DFT results

RaSiTeSe2 (space group Pnma) / r2SCAN meta-GGA / ΔHf: -1.1 eV/atom
AlCu (space group Pm-3m, #221) / r2SCAN meta-GGA / ΔHf: -0.2 eV/atom; vs lab value: AlCu (C2/m): formation enthalpy = -9.5 kcal/mol (298 K)